First-principles data

MS-B86bl predicts that TaPt [P4/nmm] (-3% biaxial strain in the (100) plane) has an average volume per atom of 16 A^3/atom. r2SCAN meta-GGA predicts that In4PN3 [P-43m] has an average volume per atom of 18 A^3/atom. PET-OMat-S (machine-learned potential) predicts that InAlPSb [Pmc21] has a θ_D from elastic constants of 278.6 K. DFT-LDA predicts that SnTiS2Se2 [P3m1] has an average volume per atom of 21 A^3/atom. r2SCAN meta-GGA predicts that ZnAsTe [Pmn21] (on the lattice of CoAsTe) has an average nearest-neighbour interatomic distance of 2.374 Å and a ⟨d_NN⟩ (Zn site, 6-fold coordination) of 2.501 Å. GGA-PBEsol gives AgGeSiP3 [Cm] a K_0 of 86 GPa. r2SCAN+D3(BJ)-ATM gives ordered CuIn0.5Al0.5S2 [I-42m] (-4.5% uniaxial strain along [001]) a theoretical lowest direct bandgap of 0.881 eV. GGA-PBEsol predicts that Pb4SSeTe2 [P3m1] has a frequency of the lowest Γ-point optical mode (negative values denote imaginary frequencies) of 21.85 cm-1.